| Compound | Space group | Case | Theory | Calculated band gap [eV] |
|---|---|---|---|---|
| BaCuBSe₃(1 0 0) surface | C2/m, No. 12 | 5.1 Å thick layer | HSE06 | 1.88 |
| LaYMo2O8 | I-4m2 | - | r²SCAN | 0.00 |
| RuN2 | Pnnm | (100) surface, 4.1 Å film | HSEsol+SOC | 0.00 |
| Rb5Cl4I | I4/mmm | (110) surface, 10.1 Å film | r2SCAN+rVV10 | 4.68 |